{"compound": "Ni4Fe5", "space_group": "I4/mmm, no. 139", "method": "r2SCAN", "mean E_vac for a set of vacancies [eV]": 1.68}
{"compound": "SrCu2Al3", "space_group": "P6/mmm", "method": "r2SCAN", "mean E_vac for a set of vacancies [eV]": 1.51}
{"compound": "Cu2LaSi2", "space_group": "I4/mmm, no. 139", "method": "r2SCAN", "mean E_vac for a set of vacancies [eV]": 1.90}
{"compound": "Ni6Fe3Mn", "space_group": "P21/m, no. 11", "method": "r2SCAN", "mean E_vac for a set of vacancies [eV]": 1.72}
{"compound": "RuV8", "space_group": "I4/mmm, no. 139", "method": "r2SCAN", "mean E_vac for a set of vacancies [eV]": 2.81}
{"compound": "Co7Mn9", "space_group": "Pm-3m, no. 221", "method": "r2SCAN", "mean E_vac for a set of vacancies [eV]": 2.39}
{"compound": "NbGe", "space_group": "P213, no. 198", "method": "r2SCAN", "mean E_vac for a set of vacancies [eV]": 2.62}
{"compound": "NiBa2Si3", "space_group": "P-62m, no. 189", "method": "r2SCAN", "mean E_vac for a set of vacancies [eV]": 1.08}